Task: estimate the r2SCAN+rVV10 result for the calcium zinc iodide Ca2Zn2I (P63/mmc).
Answer: interband ε2 (3 eV) 4.5 and interband ε2 (5 eV) 3.4

Q: What does r2SCAN give for Ta4BSe5 (C2/m)?
A: The interband ε2 (0.5 eV) is 14, the interband ε2 (0.75 eV) is 5.8, the interband ε2 (1 eV) is 4.8, the interband ε2 (1.25 eV) is 8.9, the interband ε2 (1.5 eV) is 12 and the interband ε2 (2 eV) is 16.

Q: What does r2SCAN give for the Nb-W-Ga compound Nb2WGa2 (P4/mbm)?
A: The interband ε2 (0.5 eV) is 76, the interband ε2 (0.75 eV) is 52, the interband ε2 (1 eV) is 38, the interband ε2 (1.25 eV) is 33, the interband ε2 (1.5 eV) is 24 and the interband ε2 (2 eV) is 19.

Task: estimate the r2SCAN result for La5AgSn2 (I4/mmm).
Answer: interband ε2 (0.5 eV) 102, interband ε2 (0.75 eV) 46, interband ε2 (1 eV) 34, interband ε2 (1.25 eV) 29, interband ε2 (1.5 eV) 25 and interband ε2 (2 eV) 18

Q: What does r2SCAN give for the Fe-Co-Rh-Ga compound FeCoRhGa (F-43m)?
A: The interband ε2 (0.5 eV) is 27, the interband ε2 (0.75 eV) is 6.1, the interband ε2 (1 eV) is 2.7, the interband ε2 (1.25 eV) is 4.6, the interband ε2 (1.5 eV) is 15 and the interband ε2 (2 eV) is 40.

Task: estimate the r2SCAN result for Pd6AgZn (C2/m).
Answer: interband ε2 (3 eV) 11 and interband ε2 (5 eV) 5.4

Task: estimate the r2SCAN result for the Ba-Pd-In compound BaPd2In5 (Immm).
Answer: interband ε2 (3 eV) 8.7 and interband ε2 (5 eV) 4.8

Task: estimate the r2SCAN result for the Hf-Ni-Pd-Al compound Hf2Ni3PdAl2 (P-4m2).
Answer: interband ε2 (0.5 eV) 41, interband ε2 (0.75 eV) 45, interband ε2 (1 eV) 34, interband ε2 (1.25 eV) 17, interband ε2 (1.5 eV) 11 and interband ε2 (2 eV) 9.5